Calculated properties

At the DFT-r2SCAN level, Sc3SeS2 (space group Immm) shows a width of the transparency window above the lowest plasmon of 0.69 eV, a spectral width of the hyperbolic region of 0.00 eV, a C* of 48, a CIELAB L* of 79.8, an a* value of -2 and a CIE 1976 colour parameter b* of 48.

According to DFT-r2SCAN, Ca2PtGe3 (space group P6/mmm) has a width of the transparency window above the lowest plasmon of 0.31 eV, a spectral width of the hyperbolic region of 0.00 eV, a C* of 6, a CIELAB L* of 72.8, an a* value of -6 and a CIE 1976 colour parameter b* of 0.0.

According to r²SCAN+rVV10, CsLa3Te4 (space group P63/mmc) has a width of the transparency window above the lowest plasmon of 0.04 eV, a spectral width of the hyperbolic region of 0.43 eV, a C* of 8, a CIELAB L* of 49, an a* value of 2 and a CIE 1976 colour parameter b* of -8.

At the DFT-r2SCAN level, Mg2IrAl (space group P63/mmc) shows a width of the transparency window above the lowest plasmon of 0.00 eV, a spectral width of the hyperbolic region of 0.00 eV, a C* of 9, a CIELAB L* of 74, an a* value of -2 and a CIE 1976 colour parameter b* of -8.

According to DFT-r2SCAN, LiBa5Nb4O15 (space group R-3m) has a width of the transparency window above the lowest plasmon of 0.08 eV, a spectral width of the hyperbolic region of 0.39 eV, a C* of 6, a CIELAB L* of 41, an a* value of -1 and a CIE 1976 colour parameter b* of -6.

According to r²SCAN+rVV10, Ga3S4 (space group P-43m) has a width of the transparency window above the lowest plasmon of 1.14 eV, a spectral width of the hyperbolic region of 0.00 eV, a C* of 22, a CIELAB L* of 35, an a* value of -7 and a CIE 1976 colour parameter b* of -21.

According to DFT-r2SCAN, NaWO3 (space group Pm-3m) has a width of the transparency window above the lowest plasmon of 1.71 eV, a spectral width of the hyperbolic region of 0.00 eV, a C* of 91, a CIELAB L* of 92, an a* value of -17 and a CIE 1976 colour parameter b* of 89.

At the DFT-r2SCAN level, Sc5GeTe5 (space group C2/m) shows a width of the transparency window above the lowest plasmon of 0.02 eV, a spectral width of the hyperbolic region of 0.00 eV, a C* of 1, a CIELAB L* of 69, an a* value of -1 and a CIE 1976 colour parameter b* of 0.0.

At the DFT-r2SCAN level, Li2SrZn2Si2 (space group R-3m) shows a width of the transparency window above the lowest plasmon of 0.00 eV, a spectral width of the hyperbolic region of 0.07 eV, a C* of 2, a CIELAB L* of 68, an a* value of 1 and a CIE 1976 colour parameter b* of -1.

According to DFT-r2SCAN, perovskite SrIrO3 has a width of the transparency window above the lowest plasmon of 0.00 eV, a spectral width of the hyperbolic region of 0.00 eV, a C* of 2, a CIELAB L* of 64.7, an a* value of 1 and a CIE 1976 colour parameter b* of 2.

According to DFT-r2SCAN, HfTe2 (space group P-3m1) has a width of the transparency window above the lowest plasmon of 0.40 eV, a spectral width of the hyperbolic region of 0.10 eV, a C* of 26, a CIELAB L* of 72, an a* value of 3 and a CIE 1976 colour parameter b* of 26.

At the DFT-r2SCAN level, NbMoS4 (space group Pm) shows a width of the transparency window above the lowest plasmon of 0.00 eV, a spectral width of the hyperbolic region of 0.03 eV, a C* of 5, a CIELAB L* of 67, an a* value of -2 and a CIE 1976 colour parameter b* of -4.

According to DFT-r2SCAN, Sc3AlO (space group Pm-3m) has a width of the transparency window above the lowest plasmon of 0.00 eV, a spectral width of the hyperbolic region of 0.00 eV, a C* of 4, a CIELAB L* of 81, an a* value of -3 and a CIE 1976 colour parameter b* of 3.

According to r²SCAN+rVV10, antiperovskite Tm3InN has a width of the transparency window above the lowest plasmon of 0.42 eV, a spectral width of the hyperbolic region of 0.00 eV, a C* of 4, a CIELAB L* of 77.7, an a* value of -1 and a CIE 1976 colour parameter b* of 4.

At the DFT-r2SCAN level, ZrTi3N4 (space group Cmmm) shows a width of the transparency window above the lowest plasmon of 0.00 eV, a spectral width of the hyperbolic region of 0.00 eV, a C* of 49, a CIELAB L* of 88.9, an a* value of -6 and a CIE 1976 colour parameter b* of 49.

At the DFT-r2SCAN level, half-Heusler MgPtSb shows a width of the transparency window above the lowest plasmon of 0.00 eV, a spectral width of the hyperbolic region of 0.00 eV, a C* of 36, a CIELAB L* of 55, an a* value of 36 and a CIE 1976 colour parameter b* of -4.

At the r²SCAN+rVV10 level, Ba4SI3 (space group P2/c) shows a width of the transparency window above the lowest plasmon of 2.19 eV, a spectral width of the hyperbolic region of 0.00 eV, a C* of 62, a CIELAB L* of 60, an a* value of 17 and a CIE 1976 colour parameter b* of 59.

At the DFT-r2SCAN level, ScHf3N4 (space group Pm-3m) shows a width of the transparency window above the lowest plasmon of 0.16 eV, a spectral width of the hyperbolic region of 0.00 eV, a C* of 15, a CIELAB L* of 97, an a* value of -5 and a CIE 1976 colour parameter b* of 14.

According to DFT-r2SCAN, Cs4Tl2O (space group R-3m) has a width of the transparency window above the lowest plasmon of 0.00 eV, a spectral width of the hyperbolic region of 0.00 eV, a C* of 23, a CIELAB L* of 74, an a* value of 0.00 and a CIE 1976 colour parameter b* of 23.

According to r²SCAN+rVV10, Ba2InO4 (space group I4/mmm) has a width of the transparency window above the lowest plasmon of 0.00 eV, a spectral width of the hyperbolic region of 0.00 eV, a C* of 17, a CIELAB L* of 41.5, an a* value of 17 and a CIE 1976 colour parameter b* of 2.